Computed values

Compound, Space group, Case, Functional, Distance between the Si-N neighbours that the load stretches most (at 31.5% shear strain) [Å]
Si₂N₂O, "Cmc2₁, orthorhombic", "Si2N2O-type (a > b > c), shear in the [110] direction on the (001) plane, remaining stresses relaxed to zero", r2SCAN, 1.795